Relaxed structures from a DFT study of a Ga vacancy near the interface of HfO2 on GaAs(110)

They can include metastable forms and reference structures, such as a clean host or a free molecule. Learned potentials proposed many of the starting structures, and made any amorphous part.

A periodic cell (As96Ga95H8Hf78O156, charge +2, net moment 1 μB), relaxed in HSE06:
433
Lattice="11.3358 12.0234 0 -11.3358 12.0234 0 -0.0142 0.5917 27.5038" pbc="T T T"
As -4.25 12.117 0.018
As 7.039 12.128 0
Ga -3.107 14.282 0.095
Ga 8.2 14.293 0.087
As -10.082 12.122 0.3
As 1.258 12.131 0.308
As -4.425 16.385 0.281
As 6.912 16.4 0.283
As 1.342 4.019 0.444
Ga -8.496 14.049 0.43
Ga 2.834 14.072 0.424
As 1.333 16.058 0.433
Ga -2.601 10.349 0.491
Ga 8.694 10.367 0.468
Ga -2.806 6.158 0.632
Ga -8.675 10.145 0.565
Ga 2.634 10.145 0.59
Ga -2.833 18.185 0.633
As -3.977 8.307 0.659
As 7.31 8.319 0.66
As 1.29 20.098 0.718
Ga 2.599 6.023 0.804
As 1.276 8.082 0.835
Ga 2.63 18.051 0.787
As -1.53 2.152 2.178
Ga -5.478 12.2 2.195
Ga 5.895 12.275 2.213
As -1.497 14.184 2.201
Ga 0.024 0.216 2.393
Ga -0.05 4.061 2.421
As -7.021 10.242 2.363
As 4.323 10.301 2.412
Ga 0.035 12.229 2.4
As -7.029 14.134 2.412
As 4.314 14.164 2.398
Ga -5.642 16.167 2.401
Ga 5.671 16.216 2.396
As 4.35 6.221 2.46
Ga -5.634 8.24 2.49
Ga 5.721 8.269 2.545
Ga -0.013 16.101 2.454
As 4.322 18.237 2.493
As -1.371 22.262 2.543
As -1.365 6.122 2.584
As -1.333 10.221 2.593
As -1.372 18.155 2.556
Ga -0.072 20.216 2.699
Ga -0.029 8.169 2.899
As -4.26 12.199 4.348
As 7.116 12.204 4.349
Ga -2.802 14.166 4.296
Ga 8.537 14.196 4.297
As 1.423 4.09 4.403
As 2.773 10.082 4.358
Ga -8.454 10.226 4.396
As -9.907 12.214 4.424
As 1.52 12.231 4.424
Ga -8.393 14.13 4.443
Ga 2.987 14.219 4.441
As -4.24 16.165 4.417
As 1.474 16.167 4.404
As 7.067 16.16 4.415
Ga 3.089 5.824 4.465
Ga -2.895 6.139 4.472
As -4.235 8.194 4.492
As 7.144 8.195 4.5
Ga -2.861 10.222 4.476
Ga 8.53 10.227 4.506
Ga -2.835 18.162 4.502
Ga 2.87 18.206 4.481
As 1.477 20.225 4.552
As -1.404 2.169 6.338
Ga 5.715 12.254 6.342
As -1.376 14.191 6.317
Ga 0.042 4.141 6.433
As -1.44 6.11 6.441
Ga 5.687 8.226 6.44
As -7.08 10.21 6.429
As 4.246 10.256 6.356
Ga -5.639 12.188 6.373
Ga -5.623 16.164 6.444
Ga 0.049 16.195 6.398
Ga 0.034 0.18 6.46
As 4.291 6.198 6.51
Ga -5.663 8.208 6.475
As -1.405 10.233 6.455
Ga 0.067 12.205 6.461
As -7.058 14.186 6.48
As 4.285 14.218 6.491
Ga 5.694 16.216 6.452
As -1.384 18.198 6.463
As 4.281 18.215 6.486
Ga 0.034 20.211 6.531
As -1.377 22.218 6.491
Ga -0.204 8.16 6.661
Ga -2.795 14.196 8.345
As 1.464 4.165 8.401
As 1.456 8.18 8.43
Ga 2.817 10.233 8.409
As -4.212 12.19 8.36
As 7.106 12.177 8.355
Ga 8.515 14.2 8.354
As -4.23 16.2 8.448
As 1.464 16.22 8.386
Ga -2.824 18.217 8.449
Ga -2.845 6.184 8.489
Ga 2.852 6.162 8.511
As -4.238 8.207 8.469
As 7.083 8.216 8.454
Ga -8.493 10.209 8.452
Ga -2.795 10.19 8.522
Ga 8.552 10.191 8.499
As -9.924 12.198 8.496
As 1.412 12.221 8.502
Ga -8.477 14.167 8.486
Ga 2.853 14.206 8.488
As 7.09 16.197 8.457
Ga 2.876 18.221 8.504
As 1.452 20.209 8.517
As -1.364 2.198 10.331
Ga 5.671 12.195 10.338
As -1.356 14.241 10.331
Ga 0.058 4.19 10.384
As -1.398 6.174 10.449
Ga 5.648 8.239 10.446
As 4.194 10.218 10.429
Ga -5.648 12.185 10.351
Ga -5.702 16.195 10.441
Ga 0.064 16.239 10.37
As -1.411 18.209 10.446
As 4.265 6.211 10.51
Ga 0.046 8.149 10.508
Ga -5.685 8.241 10.464
As -7.131 10.223 10.473
As -1.333 10.17 10.507
As -7.086 14.173 10.489
As 4.243 14.184 10.492
Ga 5.629 16.208 10.455
As 4.266 18.239 10.526
Ga 0.056 20.172 10.536
As -1.342 22.187 10.508
Ga 0.018 12.222 10.561
Ga 0.024 24.23 10.553
As -4.041 12.189 12.205
As 7.277 12.186 12.196
Ga 8.491 14.304 12.25
As 1.529 4.169 12.331
Ga -2.84 14.313 12.251
As 1.526 16.206 12.33
Ga -2.949 6.221 12.365
As 7.02 8.237 12.445
As -4.312 16.226 12.439
As 7.032 16.223 12.443
Ga -2.955 18.244 12.357
As 1.456 8.118 12.539
As -4.305 8.237 12.458
Ga -2.76 10.123 12.509
Ga 8.569 10.124 12.499
Ga -8.597 10.213 12.503
Ga 2.73 10.217 12.477
Ga 2.97 6.145 12.643
As -9.974 12.233 12.647
As 1.363 12.24 12.644
Ga -8.426 14.15 12.591
Ga 2.905 14.164 12.592
As 1.453 20.144 12.572
Ga 2.973 18.177 12.659
Ga -5.648 12.104 13.933
Ga 5.676 12.109 13.929
As -1.321 2.346 14.192
Ga -0.006 4.5 14.153
As -1.317 14.377 14.195
Ga -0.008 16.537 14.152
As -1.658 6.247 14.402
Ga -0.155 8.202 14.413
As -7.168 10.24 14.409
As 4.155 10.24 14.387
As -1.67 18.276 14.402
Ga -0.159 20.228 14.423
Ga -5.686 8.253 14.515
Ga 5.637 8.253 14.498
Ga -5.65 16.192 14.534
Ga 5.694 16.192 14.537
Ga -0.217 12.245 14.637
Ga 11.117 12.239 14.635
As -6.982 14.086 14.559
As 4.348 14.093 14.561
As 4.285 6.194 14.737
As -1.534 10.201 14.676
As -1.548 22.226 14.675
As 4.299 18.215 14.752
H -2.365 14.44 15.285
H 8.971 14.44 15.285
O 1.152 5.059 15.435
O 1.153 17.095 15.433
O -4.857 11.695 15.603
O 6.461 11.688 15.601
H -4.722 8.47 15.728
H 6.603 8.468 15.709
O -4.33 16.165 15.964
O 7.016 16.159 15.964
O 0.401 8.032 16.306
O 0.396 20.056 16.313
O 0.079 0.748 16.512
O 0.078 12.769 16.513
Hf 4.363 11.948 16.616
Hf -6.967 11.953 16.621
Hf -3.009 5.627 16.739
Hf -3.019 17.653 16.736
Hf 1.571 6.269 16.823
Hf 1.566 18.294 16.829
O -2.673 7.894 17.212
O -2.683 19.926 17.213
O -2.278 3.828 17.309
Hf -1.099 9.07 17.338
O -2.288 15.853 17.309
Hf -1.106 21.099 17.333
O -4.804 6.308 17.442
Hf -4.106 11.625 17.389
Hf 7.224 11.625 17.385
O -4.813 18.34 17.441
O -8.602 10.782 17.483
O 2.729 10.776 17.482
O -8.258 13.242 17.466
O -5.48 13.233 17.472
O 3.077 13.237 17.466
O 5.853 13.23 17.467
Hf -0.95 2.345 17.649
O 3.239 7.505 17.639
Hf -4.415 14.904 17.63
Hf 6.92 14.901 17.628
O 3.238 19.529 17.634
O 2.896 4.934 17.702
O -2.806 13.348 17.695
O 8.528 13.345 17.694
Hf -0.954 14.372 17.653
O 2.892 16.958 17.707
O -5.969 10.532 17.773
O 5.361 10.528 17.773
O -2.362 10.664 17.808
O 8.969 10.667 17.811
O -6.243 15.824 17.876
O 5.091 15.82 17.868
Hf 4.635 5.956 18.028
Hf 4.636 17.979 18.016
O 0.248 5.571 18.058
Hf -10.038 12.222 18.061
Hf 1.296 12.22 18.062
O 0.238 17.586 18.056
O 1.078 2.482 18.211
O 1.078 14.5 18.21
Hf -8.132 15.066 18.39
Hf 3.204 15.063 18.387
Hf -7.635 9.318 18.474
Hf 3.696 9.318 18.48
O -2.614 5.962 18.743
O 0.049 10.439 18.687
O -2.621 17.99 18.74
O 0.052 22.468 18.675
Hf -3.911 7.577 18.93
Hf -3.915 19.605 18.93
O -0.522 0.958 19.133
O -0.712 7.958 19.068
O -0.521 12.977 19.132
O -0.709 19.984 19.057
O -6.058 7.764 19.234
O 5.273 7.769 19.244
O -4.074 11.798 19.492
O 7.254 11.799 19.488
Hf -0.785 5.945 19.648
Hf -2.002 11.706 19.597
Hf 9.327 11.716 19.592
Hf -0.791 17.975 19.644
O -0.917 3.483 19.679
O -4.183 15.254 19.669
O 7.153 15.254 19.665
O -0.922 15.497 19.674
O 2.148 9.095 19.876
O -3.659 9.284 19.878
O 7.674 9.284 19.885
O 2.151 21.121 19.863
O -9.401 12.723 19.988
O 1.934 12.717 19.991
O -6.436 17.272 20
O 4.904 17.267 19.992
O 2.244 3.776 20.054
O -7.003 14.185 20.053
O 4.333 14.181 20.052
O 2.245 15.789 20.051
O -7.126 10.372 20.217
O 4.204 10.372 20.222
Hf 0.719 2.429 20.438
Hf 0.157 9.174 20.384
Hf 0.718 14.448 20.436
Hf 0.159 21.203 20.371
Hf 6.275 10.494 20.649
Hf -5.056 10.491 20.651
O -4.088 6.829 20.829
O -4.092 18.852 20.83
Hf -2.562 3.407 20.93
Hf -2.56 15.423 20.932
O -2.392 13.284 20.98
O 8.937 13.289 20.976
Hf -5.813 15.493 20.974
Hf 5.522 15.491 20.97
O 0.666 18.408 21.049
O 0.664 6.391 21.061
O -1.217 10.612 21.095
O -1.218 22.639 21.082
O -1.934 5.298 21.233
Hf -7.843 12.625 21.245
O -1.935 17.316 21.227
Hf 5.256 6.825 21.259
Hf 3.489 12.627 21.252
Hf 5.259 18.844 21.253
O 3.286 7.082 21.472
O 3.288 19.102 21.452
Hf 2.265 5.173 21.574
O -5.911 12.117 21.614
O 5.422 12.118 21.614
Hf 2.269 17.194 21.563
O -1.282 8.06 21.703
Hf -8.217 9.174 21.739
Hf 3.116 9.178 21.748
O -1.284 20.08 21.679
O -6.05 8.839 21.884
O 5.278 8.843 21.897
O 0.162 1.298 22.088
O 0.907 3.699 22.127
O 0.164 13.318 22.09
O 0.9 15.723 22.119
O -4.119 16.36 22.122
O 7.212 16.362 22.116
O 1.137 8.933 22.245
O 1.137 20.951 22.228
O 7.519 10.85 22.347
O -7.235 16.299 22.258
O 4.101 16.297 22.253
O -3.808 10.853 22.35
Hf -3.162 6.267 22.581
O -8.278 11.069 22.565
O 3.067 11.071 22.578
O -8.441 13.889 22.604
O 2.886 13.894 22.604
Hf -3.163 18.285 22.578
O -5.407 14.347 22.721
O 5.926 14.347 22.721
Hf -2.142 21.609 22.736
Hf -2.141 9.585 22.755
O -2.026 2.999 22.857
Hf -1.665 12.93 22.871
Hf 9.667 12.935 22.867
O -2.021 15.017 22.86
Hf 0.198 7.26 23.074
Hf 0.196 19.278 23.052
O -5.465 6.518 23.18
O -5.464 18.541 23.184
O -3.591 8.272 23.343
O -3.59 20.294 23.34
O 1.772 5.909 23.396
Hf -5.076 12.277 23.406
Hf 6.257 12.275 23.406
O 1.777 17.928 23.38
O -1.35 6.07 23.628
O -1.353 18.09 23.62
Hf 0.961 2.406 23.747
Hf 0.957 14.441 23.742
O -1.297 11.15 23.807
O -1.31 23.176 23.796
Hf -5.53 8.658 23.914
Hf 5.818 8.659 23.917
O -7.806 8.848 23.948
O 3.525 8.868 23.98
O -3.425 13.166 24.05
O 7.907 13.166 24.046
Hf -7.114 15.064 23.971
Hf 4.22 15.063 23.969
Hf -3.746 15.208 24.006
Hf 7.582 15.209 24.001
O -1.083 8.61 24.209
O -1.083 20.632 24.176
O -5.798 10.611 24.308
O 5.548 10.609 24.325
O -3.528 5.32 24.476
O -6.741 12.979 24.495
O 4.59 12.972 24.491
O -3.525 17.344 24.48
O -0.616 1.451 24.613
Hf -7.914 11.38 24.554
Hf 3.432 11.365 24.572
O -0.607 13.471 24.619
O -9.619 12.431 24.673
O 1.726 12.41 24.686
O 2.423 3.222 24.849
O 4 5.051 24.795
O 2.421 15.242 24.849
O 4.001 17.068 24.786
O 0.182 4.237 24.914
O 0.181 16.262 24.899
O -5.418 15.57 25.02
O 5.915 15.567 25.023
O 0.891 7.288 25.201
Hf -5.523 17.712 25.181
Hf 5.81 17.714 25.181
O 0.875 19.305 25.169
Hf 2.026 5.253 25.291
Hf 2.027 17.28 25.279
O 0.949 21.896 25.344
Hf -1.529 5.088 25.373
O 0.965 9.859 25.405
Hf -0.029 11.671 25.399
Hf -1.524 17.121 25.372
Hf -0.037 23.694 25.39
O -5.643 7.628 25.562
O 5.686 7.626 25.565
Hf 2.566 8.54 25.697
Hf 2.544 20.565 25.663
O -2.529 3.372 25.79
O -2.52 15.404 25.794
Hf -0.596 8.57 26.103
Hf -0.607 20.597 26.075
O -7.926 10.314 26.312
O 3.421 10.311 26.36
O 3.105 18.797 26.418
O 3.107 6.769 26.455
O -1.585 6.769 26.582
O -1.32 10.432 26.612
O -1.615 18.815 26.572
O -1.341 22.452 26.598
H -7.435 14.628 26.795
H 3.898 14.62 26.792
H -4.869 8.846 26.951
H 6.386 8.841 26.976

A periodic cell (As96Ga95H8Hf78O156, charge +1), relaxed in HSE06:
433
Lattice="11.3358 12.0234 0 -11.3358 12.0234 0 -0.0142 0.5917 27.5038" pbc="T T T"
As -4.229 12.105 0.032
Ga -3.101 14.277 0.109
Ga 8.209 14.299 0.098
As -10.084 12.127 0.298
As 1.248 12.121 0.322
As -4.422 16.383 0.284
As 6.925 16.41 0.287
Ga -8.507 14.067 0.433
Ga 2.823 14.059 0.424
As 1.328 16.058 0.43
As 1.327 4.034 0.452
Ga -2.579 10.34 0.541
Ga 8.696 10.372 0.469
Ga 2.611 10.121 0.62
Ga -8.674 10.15 0.567
Ga -2.834 18.188 0.633
Ga -2.795 6.17 0.662
As -3.979 8.312 0.666
As 7.313 8.323 0.662
As 1.289 20.101 0.714
Ga 2.567 6.053 0.827
Ga 2.627 18.05 0.79
As 1.216 8.091 0.958
As -1.529 2.16 2.183
Ga -5.482 12.207 2.195
Ga 5.9 12.28 2.2
As -1.495 14.177 2.206
Ga 0.022 0.225 2.392
Ga -0.076 4.092 2.43
As -7.022 10.244 2.363
As 4.341 10.317 2.396
Ga 0.019 12.2 2.417
As -7.036 14.14 2.41
As 4.307 14.162 2.39
Ga -5.652 16.176 2.402
Ga 5.661 16.213 2.389
As 4.34 6.228 2.463
Ga -5.628 8.243 2.504
Ga 5.716 8.273 2.545
Ga -0.016 16.097 2.455
As 4.321 18.241 2.491
As -1.369 22.266 2.542
As -1.349 6.168 2.599
As -1.3 10.167 2.624
As -1.372 18.154 2.555
Ga -0.074 20.217 2.699
Ga 0.049 8.151 3.263
As 2.805 10.106 4.345
As -4.272 12.205 4.344
As 7.115 12.205 4.341
Ga -2.81 14.166 4.296
Ga 8.53 14.198 4.297
As 1.411 4.095 4.405
Ga -8.456 10.233 4.395
As -9.909 12.22 4.422
As 1.521 12.238 4.427
Ga -8.402 14.142 4.443
Ga 2.981 14.22 4.438
As 7.047 16.15 4.407
As -4.243 16.167 4.412
As 1.473 16.172 4.402
Ga 3.08 5.827 4.473
Ga -2.891 6.106 4.479
As -4.217 8.193 4.489
As 7.146 8.196 4.496
Ga -2.849 10.249 4.488
Ga 8.528 10.23 4.502
Ga -2.837 18.162 4.501
Ga 2.869 18.207 4.479
As 1.477 20.228 4.55
Ga -0.002 8.129 6.008
As -1.408 2.172 6.334
Ga 5.718 12.257 6.337
As -1.377 14.183 6.311
Ga 0.001 4.174 6.424
As -1.432 6.159 6.428
Ga 5.684 8.23 6.431
As -7.08 10.209 6.425
As -1.372 10.161 6.433
As 4.256 10.267 6.351
Ga -5.643 12.193 6.371
Ga 0.033 12.165 6.446
Ga -5.626 16.166 6.439
Ga 0.044 16.188 6.395
Ga 5.689 16.212 6.45
Ga 0.028 0.186 6.457
As 4.296 6.198 6.507
Ga -5.654 8.208 6.459
As -7.063 14.189 6.477
As 4.281 14.217 6.487
As -1.385 18.196 6.461
As 4.281 18.217 6.482
Ga 0.031 20.211 6.528
As -1.378 22.219 6.489
As 1.376 8.171 8.199
As -4.199 12.172 8.345
Ga -2.8 14.189 8.335
Ga 8.51 14.205 8.347
As 1.457 4.182 8.379
Ga -2.825 6.195 8.448
As 7.079 8.216 8.449
Ga -8.494 10.211 8.446
Ga 2.777 10.179 8.375
As 7.106 12.18 8.352
As -4.231 16.197 8.444
As 1.462 16.215 8.383
As 7.096 16.207 8.446
Ga -2.829 18.217 8.445
Ga 2.816 6.213 8.48
As -4.238 8.206 8.458
Ga -2.765 10.167 8.471
Ga 8.547 10.191 8.494
As -9.925 12.201 8.491
As 1.407 12.204 8.479
Ga -8.49 14.183 8.478
Ga 2.841 14.189 8.478
Ga 2.874 18.217 8.498
As 1.45 20.208 8.514
As -1.364 2.201 10.324
Ga -5.64 12.182 10.333
Ga 5.653 12.183 10.321
As -1.359 14.237 10.324
Ga 0.059 4.197 10.364
As -1.397 6.178 10.423
Ga 0.06 8.148 10.359
Ga -5.68 8.24 10.448
Ga 5.635 8.239 10.437
As 4.17 10.207 10.4
Ga -5.717 16.202 10.427
Ga 0.06 16.235 10.365
Ga 5.632 16.205 10.439
As -1.414 18.208 10.444
As 4.245 6.217 10.482
As -7.129 10.222 10.467
As -1.33 10.162 10.478
Ga 0.018 12.215 10.537
As -7.087 14.17 10.478
As 4.238 14.182 10.482
As 4.267 18.238 10.521
Ga 0.053 20.171 10.532
As -1.345 22.186 10.506
Ga 0.02 24.231 10.545
As -4.037 12.182 12.195
As 7.263 12.179 12.185
Ga -2.846 14.312 12.242
Ga 8.484 14.297 12.238
As 1.526 4.17 12.321
Ga -2.939 6.223 12.344
As 1.523 16.204 12.328
As -4.303 8.234 12.448
As 7.009 8.236 12.441
As -4.323 16.227 12.431
As 7.034 16.225 12.432
Ga -2.962 18.244 12.352
As 1.432 8.116 12.462
Ga -2.747 10.114 12.486
Ga 8.561 10.122 12.494
Ga -8.593 10.213 12.498
Ga 2.72 10.205 12.454
Ga 2.959 6.158 12.615
As -9.973 12.232 12.641
As 1.359 12.236 12.63
Ga -8.425 14.152 12.58
Ga 2.903 14.159 12.582
As 1.454 20.144 12.57
Ga 2.974 18.174 12.651
Ga -5.641 12.099 13.928
Ga 5.668 12.102 13.924
Ga -0.008 4.493 14.143
As -1.328 2.34 14.185
As -1.321 14.374 14.191
Ga -0.011 16.533 14.15
As -1.659 6.243 14.393
Ga -0.152 8.199 14.38
As -7.165 10.238 14.407
As 4.136 10.237 14.379
As -1.674 18.274 14.401
Ga -0.16 20.225 14.42
Ga -5.681 8.249 14.506
Ga 5.622 8.252 14.493
Ga -5.659 16.196 14.53
Ga 5.698 16.189 14.527
Ga -0.214 12.241 14.627
Ga 11.119 12.238 14.629
As -6.98 14.081 14.552
As 4.346 14.09 14.557
As 4.263 6.196 14.725
As -1.53 10.195 14.667
As 4.3 18.212 14.749
As -1.548 22.224 14.674
H -2.367 14.433 15.284
H 8.965 14.431 15.281
O 1.138 5.037 15.444
O 1.145 17.091 15.438
O -4.853 11.699 15.604
O 6.453 11.679 15.6
H -4.719 8.465 15.721
H 6.588 8.463 15.707
O -4.336 16.17 15.966
O 7.017 16.157 15.964
O 0.402 8.026 16.291
O 0.395 20.052 16.314
O 0.081 0.749 16.512
O 0.078 12.767 16.512
Hf 4.359 11.943 16.61
Hf -6.965 11.956 16.617
Hf -3.006 5.624 16.734
Hf -3.023 17.653 16.735
Hf 1.574 6.265 16.81
Hf 1.566 18.292 16.83
O -2.668 7.891 17.21
O -2.686 19.928 17.215
O -2.272 3.827 17.304
Hf -1.094 9.066 17.331
O -2.288 15.854 17.308
Hf -1.107 21.099 17.33
O -4.8 6.305 17.442
Hf -4.104 11.624 17.39
Hf 7.219 11.622 17.384
O -4.816 18.343 17.445
O -8.599 10.784 17.483
O 2.726 10.773 17.484
O -8.255 13.245 17.468
O -5.478 13.233 17.474
O 3.078 13.233 17.468
O 5.854 13.23 17.462
Hf -0.947 2.342 17.646
O 3.239 7.506 17.643
Hf -4.416 14.905 17.631
Hf 6.92 14.9 17.627
O 3.24 19.529 17.635
O 2.899 4.933 17.698
O -2.806 13.349 17.695
O 8.529 13.343 17.698
Hf -0.956 14.369 17.65
O 2.894 16.956 17.709
O -5.967 10.533 17.77
O 5.357 10.528 17.774
O -2.358 10.662 17.806
O 8.965 10.666 17.813
O -6.242 15.825 17.883
O 5.091 15.818 17.869
Hf 4.634 5.958 18.034
Hf 4.638 17.978 18.016
O 0.26 5.581 18.064
Hf -10.036 12.223 18.061
Hf 1.294 12.219 18.063
O 0.243 17.586 18.064
O 1.08 2.484 18.213
O 1.078 14.498 18.211
Hf -8.133 15.068 18.394
Hf 3.205 15.061 18.389
Hf -7.631 9.319 18.473
Hf 3.694 9.318 18.486
O -2.609 5.957 18.741
O 0.047 10.436 18.693
O -2.622 17.99 18.74
O 0.053 22.468 18.671
Hf -3.907 7.573 18.929
Hf -3.917 19.604 18.934
O -0.52 0.959 19.133
O -0.718 7.958 19.073
O -0.522 12.974 19.131
O -0.709 19.985 19.057
O -6.054 7.76 19.233
O 5.272 7.771 19.251
O -4.07 11.795 19.494
O 7.249 11.797 19.488
Hf -1.998 11.699 19.599
Hf 9.324 11.72 19.59
Hf -0.793 17.977 19.647
O -0.916 3.486 19.68
Hf -0.781 5.945 19.65
O -4.183 15.252 19.673
O 7.154 15.254 19.665
O -0.923 15.494 19.675
O 2.147 9.096 19.886
O -3.659 9.283 19.873
O 7.672 9.283 19.89
O 2.152 21.124 19.862
O -9.399 12.725 19.989
O 1.935 12.717 19.993
O -6.435 17.275 20.005
O 4.908 17.265 19.993
O 2.243 3.782 20.059
O -7.002 14.189 20.057
O 4.334 14.179 20.055
O 2.246 15.787 20.053
O -7.12 10.366 20.216
O 4.204 10.372 20.228
Hf 0.719 2.433 20.44
Hf 0.154 9.169 20.393
Hf 0.717 14.447 20.437
Hf 0.16 21.206 20.369
Hf -5.051 10.488 20.655
Hf 6.274 10.494 20.655
O -4.083 6.83 20.831
O -4.093 18.851 20.835
Hf -2.562 3.41 20.931
Hf -2.559 15.42 20.934
O -2.388 13.28 20.982
O 8.936 13.291 20.974
Hf -5.813 15.495 20.98
Hf 5.524 15.489 20.974
O 0.663 6.4 21.068
O -1.218 10.609 21.103
O 0.666 18.406 21.05
O -1.219 22.641 21.079
O -1.932 5.3 21.236
Hf -7.843 12.63 21.249
O -1.937 17.315 21.228
Hf 5.255 6.826 21.267
Hf 3.489 12.625 21.257
Hf 5.263 18.841 21.255
O 3.291 19.101 21.449
O 3.286 7.085 21.483
Hf 2.258 5.179 21.585
O -5.911 12.115 21.615
O 5.423 12.119 21.62
Hf 2.269 17.194 21.564
O -1.282 8.062 21.72
Hf -8.214 9.173 21.738
O -1.283 20.081 21.678
Hf 3.113 9.18 21.759
O -6.048 8.837 21.885
O 5.274 8.844 21.908
O 0.163 1.301 22.088
O 0.901 3.704 22.13
O 0.166 13.316 22.092
O 0.9 15.722 22.119
O -4.118 16.359 22.126
O 7.215 16.363 22.118
O 1.139 20.95 22.225
O 1.135 8.937 22.256
O 7.52 10.851 22.349
O -7.235 16.305 22.264
O 4.102 16.297 22.255
O -3.807 10.851 22.355
Hf -3.159 6.27 22.586
O -8.279 11.07 22.562
O 3.071 11.071 22.587
O -8.443 13.895 22.604
O 2.886 13.894 22.607
Hf -3.163 18.283 22.583
O -5.409 14.347 22.722
O 5.926 14.347 22.724
Hf -2.142 21.609 22.736
Hf -2.137 9.585 22.774
O -2.025 2.998 22.855
Hf -1.662 12.927 22.876
Hf 9.668 12.935 22.865
O -2.02 15.015 22.862
Hf 0.198 7.269 23.099
Hf 0.197 19.278 23.053
O -5.463 6.518 23.182
O -5.462 18.541 23.19
O -3.59 20.295 23.344
O 1.769 5.915 23.409
O -3.591 8.273 23.352
Hf -5.078 12.278 23.408
Hf 6.257 12.276 23.412
O 1.779 17.928 23.381
O -1.348 6.071 23.635
O -1.352 18.091 23.621
Hf 0.958 14.44 23.743
Hf 0.955 2.414 23.752
O -1.293 11.151 23.817
O -1.309 23.176 23.793
Hf -5.533 8.656 23.917
Hf 5.817 8.657 23.927
O -7.808 8.847 23.946
O 3.518 8.876 24.004
O -3.425 13.165 24.05
O 7.909 13.167 24.045
Hf -7.116 15.067 23.976
Hf 4.223 15.063 23.974
Hf -3.742 15.207 24.013
Hf 7.589 15.211 24.007
O -1.081 8.613 24.233
O -1.081 20.633 24.174
O -5.802 10.611 24.306
O 5.554 10.607 24.332
O -3.527 5.323 24.479
O -6.744 12.98 24.495
O 4.59 12.97 24.495
O -3.523 17.344 24.483
O -0.618 1.451 24.613
Hf -7.918 11.381 24.554
Hf 3.435 11.358 24.587
O -0.604 13.471 24.623
O -9.62 12.435 24.671
O 1.727 12.398 24.691
O 2.421 3.227 24.848
O 4 5.054 24.811
O 2.422 15.243 24.847
O 4.005 17.065 24.793
O 0.181 4.24 24.919
O 0.182 16.262 24.895
O -5.418 15.569 25.021
O 5.919 15.566 25.025
O 0.891 7.29 25.227
Hf -5.52 17.709 25.194
Hf 5.815 17.713 25.191
O 0.876 19.306 25.166
Hf 2.024 5.259 25.31
Hf 2.028 17.28 25.282
O 0.951 21.898 25.339
Hf -1.528 5.094 25.385
Hf -0.029 11.673 25.42
Hf -1.521 17.12 25.376
Hf -0.036 23.695 25.392
O 0.963 9.854 25.455
O -5.649 7.627 25.564
O 5.687 7.624 25.572
Hf 2.568 8.545 25.731
Hf 2.544 20.566 25.666
O -2.525 3.375 25.788
O -2.518 15.405 25.796
Hf -0.601 8.575 26.14
Hf -0.606 20.599 26.076
O -7.926 10.316 26.309
O 3.42 10.315 26.379
O 3.102 18.797 26.417
O 3.103 6.774 26.477
O -1.589 6.771 26.591
O -1.326 10.437 26.621
O -1.613 18.817 26.57
O -1.339 22.452 26.595
H -7.447 14.641 26.795
H 3.882 14.611 26.787
H -4.864 8.868 26.953
H 6.39 8.854 26.977
As 7.035 12.729 27.495
